HfZrO$_{4}$ (R$\bar{3}$m) / MACE-MPA-0+D3(BJ) (machine-learned potential) / enthalpy of formation: -3.64 eV atom⁻¹
ZrGe$_{2}$SiO$_{8}$ (P3m1) / r2SCAN meta-GGA (remark: doubtful: it includes the strain energy of another functional's geometry) / enthalpy of formation: -2.42 eV atom⁻¹